Computed values

pristine p(2×2) Si(100) with tilted dimers versus an amorphous SiO2 surface with a coverage of 4.1 OH per nm², initial uptake of BCl3 with no inhibitor, at 10 Pa precursor by transition-state theory on r2SCAN+rVV10 (no better than guessing on published processes) (remark: this method missed its lab check on sticking probabilities; first steps on ideal surfaces, not a film's selectivity; one patch of a glass that a learned potential made; the slab has a lower form; this approach missed its lab check on selectivity; uptake on bare Si may be too high) -> log10 uptake rate ratio (bare Si to SiO2) at 400 °C 0.4